* tetragonal GeP, point defect P_{i}⁰, 32-atom cell: r2SCAN density of states within about 0.4 eV of the Fermi level 0.248 states/eV per atom
* Zn5Cd2S7 (R3m, #160), point defect P_{S} (site 5 of 7), 1 in 21: MACE-MPA-0 (machine-learned potential) substitution energy 1.51 eV
* AlInS2(010) surface (Ima2, #46), 4.5 Å film: HSE06 electron affinity 3.17 eV
* CaRu2GeAs (I4mm), (100) surface, 8.4 Å film: LDA work function 4.47 eV